DFT results

Compound	Space group	Method	Result
Ca3MgS4	Pm-3m, cubic	r2SCAN+rVV10	volumetric mass density 2.62 g/cm³; energy above the convex hull of competing phases 56 meV/atom; E_coh per atom 4.83 eV per atom
SnTe4	I41/a	r2SCAN+rVV10	volumetric mass density 6.02 g/cm³; energy above the convex hull of competing phases 92 meV/atom; E_coh per atom 2.72 eV per atom; density of states at the Fermi energy 0.17 per eV per atom